{"compound": "rhombohedral UHSe2", "space_group": "R3m", "method": "r²SCAN+rVV10", "in-plane electron effective mass m*ab [m0]": 5.1}
{"compound": "orthorhombic Rb2KLiTe2", "space_group": "Ibam", "method": "r²SCAN+rVV10", "electron effective mass along a [m0]": 0.25, "electron effective mass along the b axis [m0]": 0.28, "electron m* (∥ c) [m0]": 0.31}
{"compound": "rhombohedral TlAgCa2Cl6", "space_group": "R3", "method": "r²SCAN+rVV10", "in-plane electron effective mass m*ab [m0]": 0.86, "electron m* (∥ c) [m0]": 1.6}
{"compound": "orthorhombic KAgCu2Cl4", "space_group": "I222", "method": "r²SCAN+rVV10", "electron effective mass along a [m0]": 0.43, "electron effective mass along the b axis [m0]": 0.64, "electron m* (∥ c) [m0]": 0.68}
{"compound": "orthorhombic KSO3Cl", "space_group": "Pnma", "method": "DFT (r2SCAN)", "electron m* (∥ c) [m0]": 1.6, "electron effective mass along a [m0]": 2.1, "electron effective mass along the b axis [m0]": 2.3}
{"compound": "Na3CrV2S6", "space_group": "C2/m", "method": "DFT (r2SCAN)", "electron effective mass along a [m0]": 0.57, "electron effective mass along the b axis [m0]": 1.8}
{"compound": "TiS2Cl2", "space_group": "C2/m", "method": "r²SCAN+rVV10", "me* (4° from [101]) [m0]": 1.9, "electron effective mass along the b axis [m0]": 5.6, "effective mass of electrons in the [10−1] direction [m0]": 25}
{"compound": "monoclinic K3Sc2CrSe6", "space_group": "C2/m", "method": "r²SCAN+rVV10", "electron effective mass along the b axis [m0]": 2.5, "electron effective mass at 8° from the a axis [m0]": 2.6, "electron effective mass at 8° from the normal to the ab plane [m0]": 12}